## (110)-oriented Mg3Pd2In surface (P4/mmm), 6.6-Å-thick slab
DFT-PBEsol results
work function Φ: 4.0 eV

## Ru2NiAl2 (I4mm), (110) surface, 4.2 Å film
MVS results
work function Φ: 4.8 eV